Calculated properties

crystal; symmetry; system; functional; remark; result
trigonal Li2UBr6; P-31c; nanosheet, 2 ML; LDA+U; "not the ground state; doubtful"; mh* (harmonic average over directions) 2.486 m_e
hexagonal Mg4Pt2GaSi(11-20) surface; P-6m2; d_slab = 4.3 Å; r2SCAN+SOC; -; electron work function 3.93 eV
monoclinic Ti2RhSi2(100) surface; C2/m; d_slab = 8.6 Å; PET-OMat-S (machine-learned potential); -; surface energy γ 1.99 J/m^2
tetragonal ScRu4Sn6; I-42m; -; TM; doubtful: it includes the strain energy of another functional's geometry; E_f -0.33 eV per atom
orthorhombic Hf3Rh2CuGaAl2(010) surface; Amm2; d_slab = 12.4 Å; PBEsol; -; surface energy γ 2.37 J/m^2
TmVO4; I41/a; (001) surface, 5.5 Å film; HSE06; -; E_vac − E_VBM 8.52 eV
Ru3CoAgAl5; Cm; Ni substituting for Ru (next to 1 Ag, 7 Al, 2 Co and 4 Ru), 1 in 9; r2SCAN; -; substitution energy E_sub 0.87 eV
trigonal Zr2N(10-10) surface; P-3m1; d_slab = 8.5 Å; r2SCAN; -; DOS within ~0.2 eV of EF 1.140 states/eV per atom
trigonal Pt3Pd2Zn4; P-3m1; -; PBEsol; -; incompressibility 192 GPa
tetragonal Tl2CrFeF6; I4/mmm; neutral lithium interstitial (Li_i), 30-atom supercell; MN15; -; "total spin moment per cell 23 μ_B; largest atomic spin magnetic moment 3.759 μ_B"
hexagonal Ti4GaC2As; P-6m2; tantalum at the titanium position (TaTi) (site 2 of 2), 1 in every 16 substituted; PBEsol; -; substitution energy E_sub 0.19 eV
tetragonal ordered Mg0.5Zn0.5Hf2; P4/mmm; -; r2SCAN; -; E_f -0.08 eV per atom
tetragonal BaIrNiAs2; I-4m2; -; HSE06; -; DOS within ~0.2 eV of EF 0.608 states/eV per atom
trigonal ZrNb2CN2(10-10) surface; P-3m1; d_slab = 10.9 Å; r2SCAN; -; DOS within ~0.2 eV of EF 0.328 states/eV per atom
Co2Zn2SnSi; Amm2; -; PBEsol; -; calculated band gap 0.00 eV
tetragonal Ca2CoNaN; P4/mmm; -; AM05; -; DOS within ~0.4 eV of EF 0.532 states/eV per atom